DFT results

formula & symmetry & case & functional & remark & result \\
\hline
aqueous oxidation of the Si-Si bond of Si(NH2)3-SiH3 (a cluster model of silicon-rich nitride) by H2O2 & - & explicit solvation by 3 extra waters, 1 molar etchant, oxidation in more than one elementary step & ωB97M-V/C-PCM//B3LYP-D4 & this method missed its lab check & ΔGRC relative to isolated reactants (T = 25 °C) 20.8 kJ mol⁻¹; free energy of the Si–O bond-forming transition state TS1 relative to the isolated reactants at 25 °C 52.6 kJ mol⁻¹; G(adduct intermediate) − G(separated reactants) at 25 °C -3.6 kJ mol⁻¹; relative free energy ΔG of transition state 2 (Si–O formation with rupture of Si–Si and O–O) at 25 °C with the separated reactants taken as zero 40.5 kJ mol⁻¹; G(product complex) − G(separated reactants) at 25 °C -571.3 kJ mol⁻¹ \\
amorphous SiO2 presenting 1.4 free OH per nm² & - & ligand transfer O* + WOF4 → O-WOF3* + F*, which hands F to a top Si atom (originally bonded to 4 O), 1.45 nm² surface cell & HSE06-D3(BJ)//r2SCAN+rVV10 & not checked against measurements; one patch of a glass that a learned potential made; the site is in a strained three-membered ring; the surface is metastable, as it has a lower form & initial-state adsorption energy E_ads (negative values indicate binding) -1.01 eV; product energy with respect to the separated reactants -2.17 eV; energy of reaction at the most stable site found, referenced to the separated reactants -2.29 eV \\
amorphous HfO2 capped with amorphous La2O3 & - & O atom (bonded to 3 La at 2.29 to 2.57 Å; 2.2 Å from the defect's centre; 5.2 Å into the amorphous La2O3 from the interface) at an O vacancy (charge +2; 3.5 Å into the amorphous La2O3 from the interface) in a stack & PBEsol ΔSCF on HSE06 geometries & atoms' shifts narrowly missed their lab check; one small model of the interface; includes a wider rearrangement of the stack & O 1s core-level shift relative to the same atom in the defect-free structure 0.18 eV; initial-state contribution to the O 1s core-level shift relative to the same atom without the defect 0.26 eV; core-hole screening contribution to the O 1s shift with respect to the same atom in the absence of the defect -0.08 eV \\
N on O's site near the interface of amorphous HfO2 on amorphous In3GaZn2O8 & - & 0.5 Å into the amorphous In3GaZn2O8 from interface 1, at a site bonded to 1 Ga + 1 Hf + 1 Zn & HSE06 & one site in one model & total spin magnetisation in charge state +1 0.00 μB; closest-neighbor bond length of the N atom, to O, charge state +1 1.474 Å; intrinsic atomic orbital charge, N atom, q = +1 -0.71 e \\
monoclinic HfO2(001) on amorphous SiO2 & - & O atom (bonded to 3 Hf at 2.02 to 2.07 Å; 2.3 Å from the defect's centre; 6.0 Å into the monoclinic HfO2 from the interface) at interstitial H (charge -1; 4.5 Å into the monoclinic HfO2 from the interface) in a stack & r2SCAN ΔSCF on HSE06 geometries & atoms' shifts narrowly missed their lab check; one small model of the interface & O 1s core-level shift relative to the same atom in the defect-free structure -0.18 eV \\
β-Ga2O3 & C2/m, No. 12 & defect pair of a Ca dopant on a Ga site and a Li dopant on a Ga site, charge -2, spin 1/2, on the Ga site with 4 O at a mean 1.84 Å and the Ga site with 6 O at a mean 2.00 Å, about C1 symmetry, nucleus: O with 1 Ga at 1.93 Å, 1 Li at 1.95 Å and 1 Ca at 2.28 Å, with the most spin & HSE06 & - & oxygen-17 hyperfine interaction tensor eigenvalue closest to zero 88.6 MHz; intermediate-magnitude principal value of the ¹⁷O hyperfine tensor 91.3 MHz; largest-magnitude principal value of the ¹⁷O hyperfine tensor -304 MHz; core-polarization contribution to the ¹⁷O isotropic hyperfine coupling constant 111 MHz \\
amorphous oxide of Ga and Zn in the atomic ratio 1:1 & - & Ga atom (bonded to 4 O; 3.52 Å from the defect) at an O vacancy (charge 0; the missing O was bonded to 2 Ga and 1 Zn; nearest metals Ga at 1.4 Å, Zn at 1.8 Å, Ga at 2.0 Å, Zn at 3.1 Å and Zn at 3.2 Å) & HSE06 on r2SCAN geometries & such values missed their lab check; a learned potential made the glass; the sign means little, as η is near 1 & ⁷¹Ga NMR quadrupolar coupling parameter C_Q -17.2 MHz \\
cubic AlP & - & Ni in an interstitial position, neutral point defects, number density 1·10²⁰ cm⁻³ & r2SCAN + T-matrix and Boltzmann transport & this method missed its lab check; rough, as an atom is too loosely held to be harmonic & 200 K lattice thermal conductivity 89.9 W/m-K; 400 K lattice thermal conductivity 48.9 W/m-K; 600 K lattice thermal conductivity 33.2 W/m-K \\
RuAl & Pm-3m & N-N pair (interstitial N), CsCl type structure, 108-site supercell, 4.24 Å apart, sharing 1 host neighbour, each N beside 2 Al and 4 Ru & r²SCAN & not checked against measurements & E_bind (> 0 attractive, < 0 repulsive) -0.054 eV \\
gaseous IrH(OH)Cl3 & - & - & r2SCAN-D4//ωB97X-D3(BJ) & strong spin-orbit coupling is left out & singlet energy relative to the triplet 36.6 kJ mol⁻¹ \\
a Si dangling bond (backed by three N) with added H near the interface of Si3N4 on GaN(1-100) & - & 4.5 Å into the amorphous Si3N4 from interface 1 & HSE06 & one site in one model & total spin magnetisation in charge state +1 1 μB; largest Hirshfeld atomic magnetic moment, on N, in charge state +1 0.46 μB \\
shorted parallel-plate capacitor made of (0001)-oriented WZ Al0.67Sc0.33N and (111)-oriented, titanium-terminated TiN electrodes & - & 8 cation planes thick, ordered alloy with zigzag chains of the rarer cation, rock-salt TiN strained to fit the film, abrupt single-domain model, with 1/3 N removed and 1/3 O added for each outermost cation at its top interface & r2SCAN+rVV10 & not checked against measurements; the electrode is strained by up to 5.6%; such voltages were far off in lab checks, mostly with the wrong sign & Vbi at D = 0 (top electron barrier minus bottom) -0.59 V \\
ScAl & Pm-3m, No. 221 & Ar trapped at a vacancy of Sc, Ar coordinated by 8 Al and 6 Sc, vacancy formation energy included, Ar referenced to Ar gas and removed Sc to elemental Sc & RPBE on rescaled r2SCAN geometries & not checked against measurements & solution energy E_sol excluding zero-point energy 4.99 eV; dissolution energy with r2SCAN zero-point correction 5.01 eV \\
As replacing Ga near the interface between pseudomorphic In0.5Ga0.5As and the InP(001) substrate & - & depth 8.1 Å in In0.5Ga0.5As from interface 1, 4 As nearest neighbours & HISS & one site in one model; shallow levels aren't counted & q(EF = E_VBM), In0.5Ga0.5As 2 e; q (EF at In0.5Ga0.5As CBM) 0.00 e \\
SiO2 on strained Si0.75Ge0.25(001), lattice-matched in-plane to Si & - & Si dangling bond (backed by two Si and one Ge, a centre of the Pb family) with added S near the interface, depth in Si0.75Ge0.25 = 0.9 Å, relative to interface 1 & r²SCAN & one site in one model; one charge is only metastable; a lower structure may be missing; the same calculation in HSE06 missed its lab check & thermodynamic charge transition level ε(0/-1) referenced to the Si0.75Ge0.25 valence band maximum -0.07 eV \\
clean α-Al2O3(0001) surface & - & ordered monolayer of the thiol C18H38S (R-SH → RS* + H*, R = octadecyl, H* on a surface anion), 2.56 molecules per square nanometre, with 1 in the computational cell & rev-vdW-DF2 & this kind of calculation missed its lab check; such changes were mostly too negative & vacuum level shift ΔE_vac on coating, excluding band bending 0.81 eV \\
a-In–Ga–Zn–O with cation ratio In:Ga:Zn = 3:1:1 & - & In atom (bonded to 6 O at 2.07 to 2.35 Å) (the higher in coupling of 2 such), sample 7, generated by quenching, no defect introduced & LAK on r2SCAN geometries & such values missed their lab check, which had only other elements; a learned potential made the glass; the sign means little, as η is near 1 & nuclear quadrupole interaction constant C_Q(¹¹⁵In) 201 MHz \\
Al2O3/Si(001) & - & Si atom (bonded to 1 H at 1.51 Å, 1 O at 1.67 Å and 2 Si at 2.35 to 2.37 Å; bonded to the added H; 0.5 Å into the Si from the interface) at an O vacancy with added 2 H (charge 0; 0.2 Å into the Si from the interface) in a stack & PBEsol ΔSCF on HSE06 geometries & atoms' shifts narrowly missed their lab check; one small model of the interface; includes a wider rearrangement of the stack; the frozen core made Si's shifts 12% too large in test molecules & Si 2p binding energy shift with respect to the average in the interior of defect-free silicon 1.05 eV; Si 2p binding energy shift due to initial-state effects, relative to the line averaged over the silicon interior before the defect is introduced 0.68 eV; contribution of final-state effects to ΔEB(Si 2p), measured from the mean EB inside the Si without the defect 0.37 eV \\
Si4O5N2 on Si(001) & - & N atom (bonded to 3 Si at 1.72 to 1.77 Å; 3.3 Å from the defect's centre; 4.0 Å into the amorphous Si4O5N2 from the interface) at an N dangling bond (backed by two Si) with S in place of the N (charge 0; 4.0 Å into the amorphous Si4O5N2 from the interface) in a stack & HSE06 ΔSCF & atoms' shifts narrowly missed their lab check; one small model of the interface & N 1s core-level shift relative to the same atom in the defect-free structure 0.13 eV \\
the reaction AlH3(N(CH3)3)* → AlH2(N(CH3)3)* + H* on Ir(111) precovered with 6.8 Cl per nm² & - & 1.03 nm² cell & r2SCAN+rVV10//rev-vdW-DF2 & the same calculation in rev-vdW-DF2 missed its lab check on clean surfaces' barriers; the saddle has no imaginary mode on a rigid slab; the clean surface's value is doubtful & ETS(covered) − ETS(clean), both relative to the gas phase -0.08 eV \\
amorphous oxide of Ga and Zn in the atomic ratio 5:1 & - & O atom (bonded to 3 Ga; 3.48 Å from the defect) at an O vacancy (charge +2; the missing O was bonded to 3 Ga; nearest metals Ga at 2.0 Å, Ga at 2.1 Å, Ga at 2.7 Å, Ga at 2.9 Å and Ga at 3.3 Å) & HSE06 on r2SCAN geometries & such values missed their lab check; a learned potential made the glass; includes a lasting rearrangement of the glass & C_Q(¹⁷O) 4.02 MHz \\
CH2CH2I* on CO-precovered Ru(0001), 9.8 CO nm⁻² & - & surface cell area 1.02 nm² & optB88-vdW//rev-vdW-DF2 & the same calculation in rev-vdW-DF2 missed its lab check on clean surfaces; an adsorbed state may be short-lived & formation energy taking CH4(g), HI(g) and H2(g) as reference states 1.14 eV \\
bare wz-ZnO(10-10) & - & recoil ejection of Zn from the surface, 14.72 eV primary knock-on atom Zn, 0.84 Å deeper than the outermost atom, 4 Zn–O bonds to the slab, directed along the normal toward vacuum, 1.34 nm² cell, 0 K, one simulation & r2SCAN molecular dynamics & - & site-projected magnetic moment of the Zn (atomic spheres) at 67.01 fs 0.32 μB; site-projected magnetic moment of the Zn (atomic spheres) at 79.61 fs 0.34 μB; site-projected magnetic moment of the Zn (atomic spheres) at 97.02 fs 0.28 μB; site-projected magnetic moment of the Zn (atomic spheres) at 118.01 fs 0.00 μB; site-projected magnetic moment of the Zn (atomic spheres) at 140.33 fs 0.00 μB; site-projected magnetic moment of the Zn (atomic spheres) at 161.32 fs 0.00 μB \\
wet-etch step cleaving the Ge-H bond of GeH2(SiH3)-H (SiGe cluster model) with HF2⁻ and NH4⁺ in water & - & 1 M pre-complexed etchant, +3 explicit H2O, direct reaction, no adduct formed & B3LYP-D4/C-PCM & this method missed its lab check; ωB97M-V's barriers for Ge and SiGe are far above those from measured etch rates & Gibbs energy change at 25 °C on going from the structure at the foot of the ωB97M-V barrier to the one at its top 132.8 kJ mol⁻¹ \\